{"compound": "C16H26Cl2CoN2O2", "space_group": "P-1, No. 2", "method": "r2SCAN+rVV10", "Vzz(N) [×10²¹ V/m²]": -6.12, "N quadrupolar asymmetry parameter ηQ": 0.41, "N quadrupolar coupling magnitude [MHz]": 3.02, "highest N NQR frequency [MHz]": 2.58, "Vzz(Co) [×10²¹ V/m²]": 10.7, "Co quadrupolar asymmetry parameter ηQ": 0.40}
{"compound": "Mn3Co4Ge", "space_group": "I4/mmm", "method": "r2SCAN meta-GGA", "ratio of absorption cross-section to particle volume for a small sphere suspended in water at wavelengths of 400 to 700 nm [μm²/μm³]": 7.7, "ratio of absorption cross-section to particle volume for a small sphere suspended in water at wavelengths of 700 to 1350 nm [μm²/μm³]": 7.6}
{"compound": "Pb2Cs3Br3Cl4", "space_group": "Immm, No. 71", "method": "r2SCAN+rVV10", "minimum lead–chlorine bond distance d_min [Å]": 2.79, "minimum lead–bromine bond distance d_min [Å]": 2.94, "minimum cesium–chlorine bond distance d_min [Å]": 3.36, "minimum cesium–bromine bond distance d_min [Å]": 3.75}
{"compound": "Ba2HfZrO6", "space_group": "Fm-3m", "method": "r2SCAN meta-GGA", "shear modulus [GPa]": 105, "Young's modulus (Y) [GPa]": 260, "ν": 0.24, "crystal density [g cm⁻³]": 7.22, "hydrostatic bulk modulus [GPa]": 167, "universal anisotropy index (5G_V/GR + KV/KR − 6)": 0.08}
{"compound": "Rh2MnV", "space_group": "P4/mmm, No. 123", "method": "r2SCAN meta-GGA", "ratio of absorption cross-section to particle volume for a small sphere suspended in water at wavelengths of 400 to 700 nm [μm²/μm³]": 8.3, "ratio of absorption cross-section to particle volume for a small sphere suspended in water at wavelengths of 700 to 1350 nm [μm²/μm³]": 3.6}
{"compound": "HoNiGe3", "space_group": "Cmmm", "method": "r2SCAN meta-GGA", "n(Ge 4p) per atom summed over filled states": 2.8, "mean energy of the filled germanium 4p states measured from the Fermi level [eV]": -3.83}
{"compound": "BiZrHf", "space_group": "I4mm, No. 107", "method": "r2SCAN meta-GGA", "computed band gap with SOC [eV]": 0.00}
{"compound": "Ce2Rb5Cl12", "space_group": "C2/m, No. 12", "method": "r2SCAN+U", "magnetic moment on the cerium atom [μ_B]": 0.54}